a-SiO2 with a surface OH coverage of 4.1 per nm², reaction [C4H9O3P]H* + RuCp2 → [C4H9O3P]Ru(C5H5)* + CpH (RuCp2 = bis(cyclopentadienyl)ruthenium) at a full inhibitor layer of butylphosphonic acid (bound by BuPO3H2 + OH* → PC4H10O3* + H2O; 3.4 per nm²), less one molecule per cell,, 1.45 nm² supercell, gas pressure 10 Pa by transition-state theory on optB88-vdW//r2SCAN+rVV10 (remark: not checked against measurements; one patch of a glass that a learned potential made; the slab has a lower form; with estimated vibrations) -> Arrhenius activation energy of the reaction from the adsorbed state (250 °C) 1.96 eV, log10 of the rate constant of the reaction from the adsorbed state in s⁻¹ (250 °C) -7.3, log10 of the reverse rate constant in s⁻¹ (250 °C) 1.2, Arrhenius activation energy of desorption of the gaseous product (250 °C) 1.73 eV, log10 of the rate constant of desorption of the gaseous product in s⁻¹ (250 °C) 1.3, log10 of the reaction probability per collision (250 °C) -12.7